bare (0001)-oriented ruthenium surface, O atom (bonded to P, and to Ru of the surface) of intact adsorbed BuPO3H2, θ = 0.63 nm⁻²
functional: r2SCAN+rVV10
O–P bond length: 1.50 Å
O–Ru bond length to the surface: 2.14 Å
height above the topmost non-hydrogen atom of the adsorbate-free surface: 2.1 Å